{"compound": "DyCoSi3", "space_group": "P-6m2", "method": "DFT-r2SCAN", "density [g/cm^3]": 6.47, "formation energy with respect to competing phases [meV per atom]": -8, "D(E_F) [per eV per atom]": 0.17}
{"compound": "cubic SnF₂", "space_group": "Fm3̄m, cubic", "method": "DFT-r2SCAN", "modulus of elasticity in shear [GPa]": 22, "Young's modulus [GPa]": 61, "experiment": "SnF2 (monoclinic, C2/c): shear modulus 12.06 GPa (single crystal, 293 K, Hill average of single-crystal constants, ultrasonic pulse)"}
{"compound": "AlN: AlN with 1 C, 1 Sc and 3 H added, and 1 Al removed, structure 2a212d", "method": "PBEsol", "energy change from the start [eV]": -0.53}
{"compound": "⅔ CH3 + ⅓ I on Si(111) at −1.7% strain", "method": "DFT-PBEsol", "ΔE_graft [eV per site]": -0.00119}
{"compound": "orthorhombic ReAlSi", "space_group": "Cmcm, orthorhombic", "system": "H in an interstitial position", "method": "DFT-r2SCAN", "H–host binding energy for a single guest atom [eV]": -1.75, "relaxation volume of one H interstitial [Å³]": 3.3, "change in total magnetization of the cell upon insertion of one H atom [μB]": 0.00}
{"compound": "cubic Ag₄TiTe₄", "space_group": "P4̄3m, cubic", "method": "r2SCAN+rVV10", "computed E_g^dir [eV]": 1.13}
{"compound": "orthorhombic Fe₃CdAlB₃", "space_group": "Pmmn, orthorhombic", "method": "DFT-r2SCAN", "ΔH_f [eV per atom]": -0.22}
{"compound": "monoclinic RaPtSi", "space_group": "P2₁/c, monoclinic", "method": "DFT-r2SCAN", "ΔH_f [eV per atom]": -0.89}
{"compound": "monoclinic Cd₂P₂O₇", "space_group": "C2/m, monoclinic", "method": "r2SCAN+rVV10", "computed band-gap energy [eV]": 3.73}
{"compound": "triclinic CdAl₂PoTe₃", "space_group": "P1, triclinic", "method": "HSE06+D3", "magnetization M [μ_B/atom]": 0.00}
{"compound": "SbO(PO4)", "space_group": "C2/c", "method": "DFT-r2SCAN", "magnetization M [μ_B/atom]": 0.00}
{"compound": "cubic AuBe", "space_group": "Pm3̄m, cubic", "system": "(111)-oriented surface", "method": "DFT-r2SCAN", "work function [eV]": 4.72}